| Crystal | Space group | Case | Method | Remark | Result |
|---|---|---|---|---|---|
| YSc2CBi | P2/m | Sb substituting for Bi, 1 in 6 | LDA | - | electronic density of states near the Fermi level (within about 0.4 eV) 0.771 states/eV per atom |
| TiAlN2 | R-3m | (11-20) surface, 8.7 Å film | PBEsol | - | workfunction 3.91 eV |
| Ta$_{3}$Mo intermetallic | No. 11 | (010) facet, 9.2 Å slab | r2SCAN | - | mean nearest-neighbour distance 2.696 Å; distance between the top and bottom atomic planes of the slab 6.878 Å; minimum distance between any two atoms 2.677 Å |
| Ti$_{4}$AuC$_{2}$Sb | No. 187 | - | HSE06 | - | electronic density of states near the Fermi level (within about 0.4 eV) 0.461 states/eV per atom |
| Ga$_{5}$AlAs$_{4}$Sb$_{2}$ | No. 25 | - | MACE-MPA-0 (machine-learned potential) | - | Hill-averaged shear modulus G$_{H}$ 27.63 GPa; aggregate Young's modulus Y (VRH) 70.98 GPa; ν (Hill average) 0.284; hardness (Vickers, empirical estimate) 4.172 GPa |
| AuCu$_{5}$ intermetallic | No. 65 | neutral gold vacancy defect, supercell size: 36 atoms, chemical potential limit: Au-rich | r2SCAN | - | E$_{f}$ 1.53 eV |
| Ca5VO6 | C2/m | - | BEEF-vdW | not the ground state | max. atomic spin moment m$_{s}$ 2.540 Bohr magnetons |
| Ag$_{2}$SnSTe$_{2}$ | No. 36 | (100) facet, 13.2 Å slab | r2SCAN+D3(BJ) | - | surface formation energy 0.24 J/m^2 |
| Pt8Ag | I4/mmm | neutral Pt vacancy (next to 10 Pt), 27-atom cell | r2SCAN | - | electronic density of states near the Fermi level (within about 0.4 eV) 1.129 states/eV per atom |
| RhAl$_{8}$ intermetallic | No. 139 | (101) facet, 10.7 Å slab | rev-vdW-DF2 | - | workfunction 4.35 eV |
| Hf$_{4}$C$_{3}$S | No. 166 | neutral carbon antisite on the sulfur site, 32-atom simulation cell, with respect to the elemental phases | r2SCAN | - | E$_{f}$ 2.20 eV |
| zirconium oxide Zr$_{3}$O | No. 182 | zinc-on-zirconium substitution, 1-in-18 replacement | r2SCAN+SOC | - | substitutional energy 0.98 eV |